{"compound": "Tl impurity at the Σ7 (321)[-111] symmetric tilt grain boundary of face-centered cubic Au", "system": "solute coverage of one atom per 0.95 nm²", "method": "PBEsol", "remark": "the same calculation in r2SCAN missed its lab check", "energy change on moving the solute from a substitutional site in bulk Au to the most stable segregation site [eV]": -0.51}